Simulation summary

DFT (LDA) gives the (110) surface of NbCoPb (#216) (4.2 Å thick) (remark: doubtful: it includes the strain energy of another functional's geometry) a specific surface energy of 1.90 J m⁻².